crystal  system  theory  remark  ⁷¹Ga quadrupolar coupling constant C_Q [MHz]
amorphous InGaZnO4 of low density (4.75 g/cm³)  Ga atom (bonded to 4 O; 3.53 Å from the defect) at an O vacancy holding one H (charge +1; as H on metal; the missing O was bonded to 1 In, 2 Ga and 1 Zn; nearest metals Ga at 1.9 Å, Ga at 2.2 Å, In at 2.3 Å, Zn at 2.5 Å and Ga at 3.0 Å)  LAK on r2SCAN geometries  such values missed their lab check; a learned potential made the glass  10.2